Computed values

a Ge vacancy near the interface of SiO2 on Si0.75Ge0.25(001) strained to Si (4.7 Å into the Si0.75Ge0.25 from interface 2, at a site bonded to 1 Ge + 3 Si) was studied in HSE06 hybrid DFT (remark: one site in one model; one charge is only metastable; this method missed its lab check), where its (+2/+1) charge transition level above the VBM of Si0.75Ge0.25 equals -0.40 eV, its depth of the (+2/+1) level below the Si0.75Ge0.25 conduction band minimum equals 1.31 eV, its (+2/+1) charge transition level above the VBM of amorphous SiO2 equals 4.01 eV and its E_CBM(a-SiO2) − ε(+2/+1) equals 3.46 eV.